Computed values

## Sr4Ga6O12Se [I-43m]
r2SCAN results
calculated energy band gap: 2.85 eV

## Hf1 Os1 Si1 [P$\bar{6}$2m]
r2SCAN results
bulk modulus B: 236 GPa

## La1 O3 Pt1 [P2$_1$/c]
r2SCAN results
magnetization M: 0.00 μB per atom

## Al3 Cu2 Sr1 [Cmcm]
r2SCAN results
atomic volume: 18.3 A^3/atom